DFT results

crystal; symmetry; system; functional; remark; result
monoclinic IGZO; No. 10; Mn_Ga, with its cations ordered, net spin 2 μB at charge +2 and 3 μB at charge +1; DFT-HSE06; such values missed their lab check; "ħΩ (charge +2, +2/+1 configuration coordinate) 35 meV; relaxation energy in charge state +1, from the equilibrium geometry of charge state +2 1.30 eV; S (q = +1, from the q = +2 geometry) 32; ħΩ (charge +1, +2/+1 configuration coordinate) 37 meV; PL band width W(0 K) for electron capture by the +2 state 0.58 eV"
monoclinic HfO2; P21/c; La on Hf's site, net spin 2 μB at charge +1 and 1 μB at charge 0; DFT-HSE06; "the same atoms are lower as another defect; such values missed their lab check"; "ħΩ (charge +1, +1/0 configuration coordinate) 30 meV; relaxation energy in charge state 0, from the equilibrium geometry of charge state +1 1.48 eV; S (q = 0, from the q = +1 geometry) 41; ħΩ (charge 0, +1/0 configuration coordinate) 32 meV; PL band width W(0 K) for electron capture by the +1 state 0.63 eV"